| formula | symmetry | theory | net spin moment (with spin-orbit coupling) [μB per formula unit] |
|---|---|---|---|
| Np2O2Cl4F | #12 | r2SCAN+U | 4.79 |
| Gd5Pb3 | #193 | r2SCAN | 38.03 |
| Ba2PtAuZn6 | Fm-3m | r2SCAN | 0.63 |
| Fe7Sb10O18Br8 | #2 | r2SCAN+U+rVV10 | 12.00 |